{"formula": "Hf2WGa2", "sg": "P4/mbm", "xc": "r2SCAN", "reflectance at 450 nm [%]": 45, "reflectance at 550 nm [%]": 42, "reflectance at 633 nm [%]": 38, "reflectance at 650 nm [%]": 38}
{"formula": "V3SiC", "sg": "Pnma", "xc": "r2SCAN", "V 3d PDOS at E_F (states/eV/V atom)": 0.79, "Si 3p PDOS at E_F (states/eV/Si atom)": 0.046, "C 2p PDOS at E_F (states/eV/C atom)": 0.052}
{"formula": "CuTe", "sg": "P-3m1", "xc": "r2SCAN+rVV10", "unscreened plasma frequency [eV]": 4.68, "rms Fermi velocity ⟨v_F²⟩^(1/2) [×10⁵ m/s]": 6.17, "bulk resistivity × electron mean free path [×10⁻¹⁶ Ω m²]": 14.1, "minimum unscreened plasma frequency [eV]": 2.60, "maximum plasma energy ħω_p [eV]": 5.43, "ρ_0λ along the best axis [×10⁻¹⁶ Ω m²]": 10.6}
{"formula": "K2Fe(CO3)(PO4)", "sg": "P21/m", "xc": "r2SCAN+U shifted to the HSE06 gap", "direct absorption onset at α = 1 μm⁻¹ [eV]": 3.96, "calculated absorption onset energy minus bandgap [eV]": 0.45, "direct absorption onset at α = 10 μm⁻¹ [eV]": 4.22, "linear absorption coefficient (direct transitions, 589 nm) [per μm]": 0.00, "ideal solar cell efficiency for a 0.5 μm thick absorber with direct absorption only [%]": 0.3}